Calculated properties

| compound | symmetry | system | method | formation energy [eV per atom] | expt. |
|---|---|---|---|---|---|
| rhombohedral InLaS2 | #166 | - | r2SCAN+rVV10 | -1.62 | - |
| monoclinic F3V | #14 | - | r2SCAN | -3.24 | F3V (R-3c): formation enthalpy -319 kcal/mol (298 K) |
| CaIrSi3 | I4mm | - | PBE | -0.63 | - |
| orthorhombic BF4Na | #19 | - | r2SCAN | -3.17 | BF4Na (Cmcm): formation enthalpy -1844.7 kJ/mol (298 K) |
| tetragonal GeLuTa | #139 | - | r2SCAN | -0.63 | - |
| orthorhombic Ba2Cu4S10Th3 | #42 | - | r2SCAN | -1.70 | - |
| orthorhombic FeO | #62 | - | r2SCAN+U | -1.41 | FeO (Fm-3m): formation enthalpy -65.7 kcal/mol (298 K) |
| LiNi4O5 | C2/m | - | r2SCAN+U | -1.33 | - |
| monoclinic As4S2Se2 | #15 | - | r2SCAN+rVV10 | -0.13 | - |
| cubic Cd3MnS4 | #215 | - | r2SCAN | -0.88 | - |
| monoclinic Cr2MgO7 | #5 | - | r2SCAN | -2.03 | - |
| tetragonal AgCoF6Rb | #129 | - | r2SCAN+U | -2.10 | - |
| rhombohedral K2Ni3S2 | #166 | - | r2SCAN | -0.42 | - |
| tetragonal CuO12Sr4W2Zn | #83 | - | r2SCAN | -2.60 | - |
| monoclinic Ca2O6ReV | #14 | - | r2SCAN | -2.68 | - |
| AgCuMnTe2 | Cc | - | r2SCAN | -0.22 | - |
| cubic Ag4S4Zr | #215 | - | HSEsol | -0.43 | - |
| tetragonal ClCrSe | #109 | - | r2SCAN | -1.15 | - |
| hexagonal CaLaSn | #194 | non-spin-polarized | r2SCAN | -0.69 | - |
| tetragonal MgOs2Si2 | #139 | - | PBE | -0.28 | - |
| rhombohedral AgLi5Nb4O8 | #166 | - | r2SCAN | -2.32 | - |
| tetragonal CrIrO4 | #113 | - | r2SCAN | -1.57 | - |
| monoclinic Cl6CoRu | #5 | - | r2SCAN+U | -0.84 | - |
| tetragonal NiP4Si5 | #82 | - | r2SCAN+rVV10 | -0.23 | - |